Calculated properties

Task: estimate the GGA-PBEsol result for a neutral N vacancy in Ta4NbVN6 (P-6) (36-atom cell).
Answer: density of states within about 0.4 eV of the Fermi level 0.245 states/eV per atom, spin polarisation near the Fermi level 2.53 %, net spin moment of the cell 0.413 μB and largest spin moment on one atom 0.219 μB

Q: What does optPBE-vdW give for the lanthanum iridium indium arsenide La2Ir4InAs3 (#115)?
A: The density of states within about 0.4 eV of the Fermi level is 0.525 states/eV per atom.

Q: What does GGA-PBEsol give for a neutral Ni vacancy in Ni2Cu5Al (Pbam) (32-atom cell)?
A: The density of states within about 0.4 eV of the Fermi level is 0.359 states/eV per atom.

Task: estimate the HSE result for a N-on-O substitution (next to 2 Ti) in strontium niobium titanium oxide Sr3NbTi2O9 (#164) (1 in 27).
Answer: density of states within about 0.4 eV of the Fermi level 0.152 states/eV per atom

Task: estimate the HSE result for a neutral Pd antisite on the Zn site in palladium zinc phosphide Pd8Zn2P (#123) (44-atom cell).
Answer: density of states within about 0.4 eV of the Fermi level 0.391 states/eV per atom

Task: estimate the TASK result for Ni substituting for Cu (site 2 of 2) in Cu6InSn (P-6m2) (1 in 18) (remark: doubtful).
Answer: density of states within about 0.4 eV of the Fermi level 0.277 states/eV per atom

Task: estimate the r²SCAN result for BaMg6Zn4 (P-6m2).
Answer: density of states within about 0.4 eV of the Fermi level 0.385 states/eV per atom

Q: What does GGA-PBEsol give for a neutral vacancy on the Ga sublattice in CaPd4Ga2Al intermetallic (#166) (32-atom cell) (remark: doubtful)?
A: The density of states within about 0.4 eV of the Fermi level is 0.411 states/eV per atom.

Task: estimate the GGA-PBEsol result for an As-on-P substitution (next to 3 Ir and 6 Mg) in magnesium iridium phosphide MgIrP (#189) (5.56% As).
Answer: density of states within about 0.4 eV of the Fermi level 0.253 states/eV per atom

Task: estimate the HSE result for a Bi-on-Ge substitution (9-fold site) in scandium nickel germanide ScNi6Ge4 (#187) (1 in 12) (remark: doubtful: the average over energy may be far from the value at the Fermi level itself, and can even change the other way).
Answer: density of states within about 0.4 eV of the Fermi level 0.392 states/eV per atom

Q: What does GGA-PBEsol give for a Mn-on-Nb substitution in niobium telluride Nb3Te4 (#176) (1 in 18)?
A: The density of states within about 0.4 eV of the Fermi level is 0.446 states/eV per atom, the spin polarisation near the Fermi level is 0.03 %, the net spin moment of the cell is 2.304 μB and the largest spin moment on one atom is 2.876 μB.

Task: estimate the r²SCAN result for a Nb-on-Ti substitution (next to 8 Ti and 4 Zn) in Ti4AuZn intermetallic (#123) (1 in 16).
Answer: density of states within about 0.4 eV of the Fermi level 0.722 states/eV per atom

Q: What does LDA (VWN) give for an Ir-on-Co substitution in Nb3Co intermetallic (#223) (1 in 8)?
A: The density of states within about 0.4 eV of the Fermi level is 1.046 states/eV per atom.

Q: What does HSE give for an Al-on-Zn substitution in Sc3Cu2Zn3 intermetallic (#189) (1 in 9)?
A: The density of states within about 0.4 eV of the Fermi level is 0.605 states/eV per atom.

Task: estimate the LDA result for BeAg2SnTe4 (I-42m) (remark: doubtful: the average over energy may be far from the value at the Fermi level itself, and can even change the other way).
Answer: density of states within about 0.4 eV of the Fermi level 0.273 states/eV per atom

Q: What does HISS give for an Ag-on-Zr substitution in zirconium sulfide ZrS (#129) (1 in 16)?
A: The density of states within about 0.4 eV of the Fermi level is 0.418 states/eV per atom.